harmonic transition-state theory on rev-vdW-DF2 predicts that the reaction Ru(Me-amd)2(CO)2* → Ru(Me-amd)(CO)2* + Me-amd* on Ru(0001) precovered with 7.5 O per nm² (1.59 nm² cell, Me-amd: N,N'-dimethylacetamidinate) (remark: this method missed its lab check on clean surfaces' barriers; the barrier may be far too high, as the path may not begin at the reactant's lowest pose; may be too fast, as any rise to the separated fragments isn't counted) has a log10 of the forward rate constant in s⁻¹ at 200 °C of -2.9, a log10 of the forward rate constant in s⁻¹ at 300 °C of 0.3, a log10 of the forward rate constant in s⁻¹ at 400 °C of 2.5 and a base-10 logarithm of the reaction probability per incident gas molecule at 300 °C, if not blocked by the layer of 0.0. harmonic transition-state theory on r2SCAN+rVV10//rev-vdW-DF2 predicts that the reaction cyclo[CCHCH(O)CHCH]* + O* → cyclo[CCCHCH(O)CH]* + OH* on Ir(100) (remark: the same calculation in rev-vdW-DF2 missed its lab check on barriers) has a 200 °C forward rate constant per site at unit coverages, log10(k/s⁻¹) of 1.1, a 300 °C forward rate constant per site at unit coverages, log10(k/s⁻¹) of 3.2, a 400 °C forward rate constant per site at unit coverages, log10(k/s⁻¹) of 4.7 and a log10 of the reverse reaction rate per site in s⁻¹ at unit coverages and 300 °C of 1.9. harmonic transition-state theory on optB88-vdW//rev-vdW-DF2 gives the reaction Rh(Me-amd)(CO)2* → Rh(Me-amd)(CO)* + CO* on Rh(111) precovered with 10.2 O per nm² (1.57 nm² cell, Me-amd: N,N'-dimethylacetamidinate) (remark: the same calculation in rev-vdW-DF2 missed its lab check on clean surfaces' barriers; may be too fast, as any rise to the separated fragments isn't counted) a log10 of the forward rate constant in s⁻¹ at 200 °C of 10.6, a log10 of the forward rate constant in s⁻¹ at 300 °C of 11.2, a log10 of the forward rate constant in s⁻¹ at 400 °C of 11.6 and a base-10 logarithm of the reaction probability per incident gas molecule at 300 °C, if not blocked by the layer of 0.0. harmonic transition-state theory on rev-vdW-DF2 predicts that H transfer from adsorbed SiHN(CH$_{3}$)$_{2}$ to the Ni/Si-terminated NiSi(010) surface (unit cell with b < a < c) to give SiN(CH$_{3}$)$_{2}$* and H* (remark: this method missed its lab check on barriers) has a log10 of the forward rate constant in s⁻¹ at 200 °C of 7.3, a log10 of the forward rate constant in s⁻¹ at 300 °C of 8.7, a log10 of the forward rate constant in s⁻¹ at 400 °C of 9.7 and a log10 of the reverse reaction rate per site in s⁻¹ at unit coverages and 300 °C of 8.2.